Calculated properties

- RhTa (space group P4/mmm): PBEsol mass per unit volume 15.33 g/cc, decomposition energy ΔEd (compound minus competing phases) 11 meV/atom, DOS at the Fermi level 0.72 per eV per atom
- ordered Ba0.5Sr0.5O2 (space group Cmmm): r²SCAN+rVV10 net magnetic moment μ 0.00 Bohr magnetons per atom
- K2Mn3F8 (space group C2/m), (100) surface: r²SCAN+U IP 3.35 eV
- NaMoO2(AsO4) (space group Pna21): derived from HSE06, and from the study of self-trapping (r²SCAN, with the carrier's self-interaction removed) calculated band-gap energy reduced by the depth of the small hole polaron level 1.97 eV
- Sb2Tc (space group Pnnm): r2SCAN site magnetic moment (max.) 0.79 μB, saturation magnetisation μ_0M_s 0.17 T, unsigned degree of spin polarisation at EF 65 %, min(E_non-FM) − EFM 43 meV per magnetic atom
- Co2Lu2Mn (space group Immm): r2SCAN ΔHf -0.16 eV per atom
- ordered Fe7Ga0.5Al0.5 (space group Cmmm): r2SCAN mass per unit volume 7.65 g/cc, decomposition energy ΔEd (compound minus competing phases) 23 meV/atom, crystal binding energy relative to isolated atoms 4.55 eV per atom, DOS at the Fermi level 0.54 per eV per atom
- O12Ti6V (space group R-3): r2SCAN net magnetic moment μ 0.26 Bohr magnetons per atom
- niobium subcarbide (space group P-3m1), neutral vacancy on the C sublattice: r2SCAN net moment change per monovacancy (ΔM_vac) 0.00 μB
- sulvanite-type copper vanadium telluride, (100) facet: the study of adsorption in HSE06 (starting from r²SCAN+rVV10's structures) O adsorption energy (HSE06) 1.47 eV, S adsorption energy (HSE06) 0.52 eV, E_ads(O) − E_ads(S) (HSE06) 0.96 eV
- La2Cu2Ag (space group Cmmm), neutral Cu vacancy: r2SCAN net moment change per monovacancy (ΔM_vac) 0.00 μB
- CGa2Mo2 (space group P6_3/mmc): PBEsol net magnetic moment μ 0.00 Bohr magnetons per atom